At the DFT-HSE06 level, the (110) surface of orthorhombic AlIn2As3 (C2221) (11.3 Å thick film) shows a VBM depth below vacuum of 4.94 eV.
According to HISS+SOC, the (11-20) surface of rhombohedral SnGe3Se3Te (R3m) (10.1 Å thick film) has a VBM depth below vacuum of 5.17 eV.
At the DFT-r2SCAN level, the (11-20) surface of hexagonal BiBaLi (P63/mmc) (7.5 Å thick film) shows a VBM depth below vacuum of 3.38 eV.
According to DFT-HSE06, the (001) surface of orthorhombic ZnBaSe2 (Pnma) (7.6 Å thick film) has a VBM depth below vacuum of 5.40 eV.
According to HISS, a 2D sheet of rhombohedral MnCa2I6 (R-3) (1L) has a VBM depth below vacuum of 7.44 eV.
According to DFT-PBEsol, a 2D sheet of cadmium(II) bromide has a VBM depth below vacuum of 7.18 eV.
According to DFT-r2SCAN, the (100) surface of tetragonal V2HfCaO8 (I-4m2) (10.5 Å thick film) has a VBM depth below vacuum of 7.69 eV.
At the DFT-HSE06 level, the (11-20) surface of hexagonal PdYAs (P63mc) (8.6 Å thick film) (remark: doubtful: this k-mesh is coarse for a metal) shows a VBM depth below vacuum of 4.04 eV.
At the r2SCAN+D3(BJ)-ATM level, the (010) surface of monoclinic CuLaSrTe3 (P21/m) (4.4 Å thick film) shows a VBM depth below vacuum of 5.08 eV.
According to BEEF-vdW, a (10-10) surface slab of VRbBr3 (around 13 Å in thickness) has a VBM depth below vacuum of 3.15 eV.
At the DFT-HSE06 level, the (10-10) surface of Pb2Sn2SeTe3 (R-3m) (3.8 Å film) shows a VBM depth below vacuum of 4.45 eV.
At the DFT-HSE06 level, the (100) surface of orthorhombic PdK2S2 (Immm) (10.8 Å thick film) shows a VBM depth below vacuum of 3.05 eV.
According to WC, the (101) surface of tetragonal Lu2Ba3O6 (I4/mmm) (8.4 Å thick film) has a VBM depth below vacuum of 3.83 eV.
At the HSE06+D3 level, a 2D sheet of monoclinic SnTeS4 (P2/m) (1L) shows a VBM depth below vacuum of 6.27 eV.
At the HISS level, a 2D sheet of rhombohedral scandium triiodide (R-3) (2L) shows a VBM depth below vacuum of 7.26 eV.
At the DFT-PBEsol level, the (11-20) surface of trigonal HgCdS2 (P3m1) (8.3 Å thick film) shows a VBM depth below vacuum of 5.83 eV.